{"formula": "Ge1 Hf1 O8 Sn2", "sg": "Pm", "case": "neutral oxygen-site vacancy (site 2 of 8), 24-atom supercell", "xc": "HSE06@PBE", "calculated gap between filled and empty levels [eV]": 1.575}
{"formula": "C1 Ge5 Si6", "sg": "Pmm2", "xc": "revPBE", "calculated gap between filled and empty levels [eV]": 0.098}
{"formula": "Y2Sc2InN5", "sg": "I4/mmm", "case": "C substituting for N (next to 5 Sc and 1 Y), 20% C", "xc": "WC", "calculated gap between filled and empty levels [eV]": 0.000}
{"formula": "Ge1 Si15", "sg": "Cm", "case": "neutral silicon-site vacancy (site 12 of 15), 48-atom supercell", "xc": "MS2", "remark": "doubtful: the moment doesn't fit the electron count, so bands are partly filled on this k-mesh", "calculated gap between filled and empty levels [eV]": 0.000}